DFT results

Mg14NiSn [P-6m2, hexagonal], neutral C in an interstitial position (C(i)), cell size N_atoms = 32 / DFT-HSE06 (remark: doubtful: the cells may differ in a second way, such as a distortion that only some of them made, so their differences needn't come from the stated change) / electronic density of states near the Fermi level (within about 0.4 eV) 0.303 states/eV per atom
MoAl5 [P6322, hexagonal], Ti dopant on a Mo site (Ti(Mo)), 1/6 substitution / DFT (LDA) / electronic density of states near the Fermi level (within about 0.4 eV) 0.280 states/eV per atom
MgCu2V2O8 [C2/m, monoclinic], Nb dopant on a vanadium site (Nb(V)), 1/4 substitution / DFT-r2SCAN (remark: not the ground state) / electronic density of states near the Fermi level (within about 0.4 eV) 0.044 states/eV per atom / electron spin polarization in an energy window around E_F -58.76 % / net μ_spin per cell 4 Bohr magnetons / maximum site-projected spin moment 0.616 Bohr magnetons
Ba5BiAs2 [I4/mcm, tetragonal], neutral vacant Bi site (Va(Bi)), cell size N_atoms = 32 / vdW-DF-cx / electronic density of states near the Fermi level (within about 0.4 eV) 0.541 states/eV per atom
titanium aluminide (TiAl) [P3m1, trigonal], neutral Al on the Ti site (Al(Ti)) (site 5 of 5), cell size N_atoms = 40 / HSEsol / electronic density of states near the Fermi level (within about 0.4 eV) 0.619 states/eV per atom
Ti2FeIr [P4/mmm, tetragonal], Ru dopant on a Fe site (Ru(Fe)), 1/8 substitution / DFT-r2SCAN / electronic density of states near the Fermi level (within about 0.4 eV) 0.591 states/eV per atom / electron spin polarization in an energy window around E_F 29.31 % / net μ_spin per cell 5.492 Bohr magnetons / maximum site-projected spin moment 1.891 Bohr magnetons
Al8C3N4 [R-3m, rhombohedral] / optB86b-vdW / electronic density of states near the Fermi level (within about 0.4 eV) 0.091 states/eV per atom
MgNi2In [P4/mmm] / DFT-HSE06 / electronic density of states near the Fermi level (within about 0.4 eV) 0.394 states/eV per atom
Hf2Zr3N4 [P-3m1, trigonal], neutral vacant Zr site (Va(Zr)) (3-fold site), cell size N_atoms = 36 / SOGGA / electronic density of states near the Fermi level (within about 0.4 eV) 0.451 states/eV per atom
CrAl3 [I4/mmm, tetragonal], W dopant on a Cr site (W(Cr)), 1/8 substitution / HISS / electronic density of states near the Fermi level (within about 0.4 eV) 0.201 states/eV per atom / electron spin polarization in an energy window around E_F -7.61 % / net μ_spin per cell 1.502 Bohr magnetons / maximum site-projected spin moment 3.783 Bohr magnetons
Cs2Mo3As3 [P-6m2, hexagonal] / HSE12s / electronic density of states near the Fermi level (within about 0.4 eV) 0.368 states/eV per atom
Ti2Pt9Ge [P4/mmm, tetragonal], Au dopant on a Pt site (Au(Pt)) (site 1 of 4), 1/18 substitution / DFT-PBEsol / electronic density of states near the Fermi level (within about 0.4 eV) 0.611 states/eV per atom
ordered Y2Ge0.5Sn0.5Se [I-4m2, tetragonal], neutral vacant Ge site (Va(Ge)), cell size N_atoms = 32 / mBEEF / electronic density of states near the Fermi level (within about 0.4 eV) 0.253 states/eV per atom
T′-phase lanthanum cuprate, Au dopant on a Cu site (Au(Cu)), 1/5 substitution / vdW-DF (remark: doubtful: the average over energy may be far from the value at the Fermi level itself, and can even change the other way) / electronic density of states near the Fermi level (within about 0.4 eV) 0.160 states/eV per atom
ordered LaZn2Sn0.5Ge1.5 [P-4m2, tetragonal], neutral vacant La site (Va(La)), cell size N_atoms = 30 / DFT-HSE06 / electronic density of states near the Fermi level (within about 0.4 eV) 0.189 states/eV per atom
Ti2MnFe [Fm-3m, cubic] / DFT-PBEsol / electronic density of states near the Fermi level (within about 0.4 eV) 0.840 states/eV per atom / electron spin polarization in an energy window around E_F -22.32 % / maximum site-projected spin moment 0.390 Bohr magnetons